1. Sn<sub>3</sub>As<sub>4</sub> in P6<sub>3</sub>/m, no. 176: DFT-r2SCAN DOS within ~0.4 eV of E<sub>F</sub> 0.237 states/eV per atom
2. Al<sub>3</sub>Zr<sub>2</sub>C<sub>4</sub> in P6<sub>3</sub>/mmc, no. 194, +3% shear strain between [0001] and [11-20]: WC DOS within ~0.4 eV of E<sub>F</sub> 0.113 states/eV per atom
3. PdCo<sub>3</sub> in Imm2, no. 44, spins alternating (100) planes: DFT-PBEsol DOS within ~0.4 eV of E<sub>F</sub> 1.773 states/eV per atom, maximum site-projected spin moment 1.850 Bohr magnetons
4. ZrW<sub>2</sub>HfSi<sub>4</sub> in Pm, no. 6: DFT-r2SCAN DOS within ~0.4 eV of E<sub>F</sub> 0.458 states/eV per atom
5. Ti<sub>3</sub>CN<sub>2</sub> in Fmmm, no. 69: rSCAN DOS within ~0.4 eV of E<sub>F</sub> 0.333 states/eV per atom
6. PbSi<sub>2</sub> in P3m1, no. 156: DFT-PBEsol DOS within ~0.4 eV of E<sub>F</sub> 0.190 states/eV per atom
7. Pb5Si3C4 in Pm: DFT (LDA) DOS within ~0.4 eV of E<sub>F</sub> 0.293 states/eV per atom
8. Mo<sub>3</sub>Sb<sub>7</sub> in Im-3m, no. 229, +1.5% uniaxial strain along [111], other dimensions held: TPSS DOS within ~0.4 eV of E<sub>F</sub> 0.836 states/eV per atom
9. GaInYAs<sub>3</sub> in C2/m, no. 12: DFT-PBE DOS within ~0.4 eV of E<sub>F</sub> 0.440 states/eV per atom
10. PdCo<sub>8</sub>Fe<sub>3</sub> in P2/m, no. 10: DFT-PBEsol DOS within ~0.4 eV of E<sub>F</sub> 1.105 states/eV per atom, spin polarization near E<sub>F</sub> -44.60 %, maximum site-projected spin moment 2.614 Bohr magnetons
11. Co<sub>2</sub>Hf<sub>3</sub>Si<sub>3</sub> in Cmcm, no. 63, -1% biaxial strain in the (001) plane: PW91 DOS within ~0.4 eV of E<sub>F</sub> 0.711 states/eV per atom
12. Hf3ZrMoWN6 in R3: DFT-PBEsol DOS within ~0.4 eV of E<sub>F</sub> 0.399 states/eV per atom
13. TiTa<sub>2</sub>C<sub>3</sub> in C2/m, no. 12, -4.5% uniaxial strain along [100]: DFT-PBEsol DOS within ~0.4 eV of E<sub>F</sub> 0.291 states/eV per atom, E<sub>strain</sub> 47.27 meV/atom, axial stress under uniaxial loading (tensile positive) -33.53 GPa
14. CrTi<sub>6</sub>C<sub>4</sub>Nb in P-6m2, no. 187: DFT-PBEsol (remark: doubtful: the run may have ended in a false, metastable or unconverged electronic or spin state) DOS within ~0.4 eV of E<sub>F</sub> 0.763 states/eV per atom, maximum site-projected spin moment 0.001 Bohr magnetons
15. CoW in Pm-3m, no. 221: DFT-PBEsol DOS within ~0.4 eV of E<sub>F</sub> 1.459 states/eV per atom, maximum phonon frequency at Γ (simulation cell) 130.2 cm^-1, maximum site-projected spin moment 0.999 Bohr magnetons
16. ZrCo6Ge6 in P6/mmm, -0.8% biaxial strain in the (11-20) plane: DFT-r2SCAN DOS within ~0.4 eV of E<sub>F</sub> 0.547 states/eV per atom
17. AlZr<sub>4</sub>N<sub>3</sub> in P6<sub>3</sub>/mmc, no. 194: LAK DOS within ~0.4 eV of E<sub>F</sub> 0.256 states/eV per atom
18. Hg<sub>8</sub>Te<sub>3</sub>Se<sub>2</sub>S<sub>3</sub> in P4mm, no. 99: DFT (LDA) DOS within ~0.4 eV of E<sub>F</sub> 0.447 states/eV per atom
19. HfTi5C3N3 in Cm: WC DOS within ~0.4 eV of E<sub>F</sub> 0.310 states/eV per atom
20. Nb<sub>2</sub>ZrHfO<sub>8</sub> in I-4, no. 82: DFT (LDA) (remark: doubtful) DOS within ~0.4 eV of E<sub>F</sub> 0.613 states/eV per atom
21. SnCuNi<sub>2</sub> in P3m1, no. 156, -1.5% biaxial strain in the (0001) plane: DFT-r2SCAN DOS within ~0.4 eV of E<sub>F</sub> 0.524 states/eV per atom, E<sub>strain</sub> 6.160 meV/atom, half-trace of the in-plane stress tensor (compression negative) -5.211 GPa
22. Hf<sub>4</sub>CN<sub>2</sub> in Cmme, no. 67, +1.6% biaxial strain in the (001) plane: DFT-PBE DOS within ~0.4 eV of E<sub>F</sub> 0.450 states/eV per atom
23. Ti<sub>2</sub>ZrHfGe<sub>4</sub>Si<sub>4</sub> in C2, no. 5, +1.2% uniaxial strain along [100]: DFT-PBE DOS within ~0.4 eV of E<sub>F</sub> 0.352 states/eV per atom
24. TaW<sub>3</sub>S<sub>2</sub>Se<sub>6</sub> in Pm, no. 6: DFT-r2SCAN DOS within ~0.4 eV of E<sub>F</sub> 0.224 states/eV per atom
25. MoNbTi<sub>2</sub>S<sub>8</sub> in C2/m, no. 12, -0.5% biaxial strain in the (100) plane: GFN1-xTB (tight binding) DOS within ~0.4 eV of E<sub>F</sub> 0.924 states/eV per atom
26. TaFeO<sub>2</sub>Se<sub>2</sub> in P2/m, no. 10, +0.75% uniaxial strain along [001]: AM05 DOS within ~0.4 eV of E<sub>F</sub> 0.521 states/eV per atom, maximum site-projected spin moment 3.128 Bohr magnetons
27. Co<sub>6</sub>GeSi<sub>5</sub> in Pmm2, no. 25: DFT-PBE DOS within ~0.4 eV of E<sub>F</sub> 0.698 states/eV per atom, spin polarization near E<sub>F</sub> -4.99 %, maximum site-projected spin moment 0.402 Bohr magnetons
28. Ni<sub>3</sub>CoSi<sub>8</sub> in Cmmm, no. 65, +2% uniaxial strain along [001]: PW91 DOS within ~0.4 eV of E<sub>F</sub> 0.215 states/eV per atom
29. Nb<sub>3</sub>WS<sub>7</sub>Se in P3m1, no. 156, at 3 GPa: WC (remark: doubtful) DOS within ~0.4 eV of E<sub>F</sub> 0.533 states/eV per atom
30. SnSi<sub>11</sub> in P3m1, no. 156: DFT-PBEsol DOS within ~0.4 eV of E<sub>F</sub> 0.081 states/eV per atom
31. WAlN<sub>2</sub> in P6<sub>3</sub>/mmc, no. 194: DFT-PBEsol DOS within ~0.4 eV of E<sub>F</sub> 0.310 states/eV per atom
32. body-centered cubic Li, started as I-43d: DFT-PBEsol DOS within ~0.4 eV of E<sub>F</sub> 0.477 states/eV per atom, energy relative to bcc 0.57 meV/atom